In2Al2As3Bi [Pmm2]
functional: PBEsol
E_f: -0.2 eV per atom

Mg2SiGePSb3 [P1]
functional: PBEsol
E_f: -0.1 eV per atom

AgZn3InO5 [P1]
functional: LDA
remark: doubtful: it includes the strain energy of another functional's geometry
E_f: -1.4 eV per atom

TlAlS2 [I-4m2]
functional: rSCAN
remark: doubtful: it includes the strain energy of another functional's geometry
E_f: -1.0 eV per atom

NbZnPt2 [P4/mmm]
functional: HSE06
E_f: -0.5 eV per atom

BaZn5 [P6/mmm]
functional: PET-OMat-S (machine-learned potential)
E_f: -0.1 eV per atom

ordered Nb0.875Ta0.125 [I4/mmm]
functional: PET-MAD-S 1.6 (machine-learned potential)
E_f: 0.0 eV per atom

LuAu4 [I4/mmm]
functional: PBEsol
E_f: -0.5 eV per atom